Sb<sub>16</sub>Te<sub>3</sub> (R-3m, No. 166) | PBE+D3(BJ) | DOS within ~0.4 eV of E<sub>F</sub> 0.216 states/eV per atom